{"compound": "Hf1 N3 Ti2", "space_group": "C2/c, #15", "method": "GGA-PBE", "enthalpy of formation [eV/atom]": -1.72}
{"compound": "Pt1 S1 Se1", "space_group": "C2/m, #12", "method": "optB88-vdW", "remark": "doubtful", "density of states N(E) averaged over approximately E_F ± 0.2 eV [states/eV per atom]": 0.064}
{"compound": "monoclinic sodium hydroxide", "space_group": "P21/m, #11", "method": "r2SCAN+D4", "computed E_g [eV]": 3.78}
{"compound": "PNbS4", "space_group": "I-4", "method": "MACE-MPA-0 (machine-learned potential)", "lowest q = 0 optical phonon frequency ν_opt (minus sign if imaginary) [cm-1]": 52.20}